Simulation summary

[HISS+SOC] orthorhombic GaCuAu4 (space group Cmmm), (100) face, 8.3 Å thick (remark: doubtful: it includes the strain energy of another functional's geometry): E_surf = 1.0 J m-2